| compound | symmetry | theory | remark | formation energy from the elements [eV/atom] |
|---|---|---|---|---|
| BaMgZr2O6 (barium magnesium zirconium oxide) | I-42m | r²SCAN | - | -3.36 |
| BaAuGe2 (barium gold germanide) | Cmcm | LDA | doubtful: it includes the strain energy of another functional's geometry | -0.61 |
| SbH4I | P4/nmm | rev-vdW-DF2 | - | 0.14 |
| Rb2Al2Se3S | P1 | PBEsol | - | -1.17 |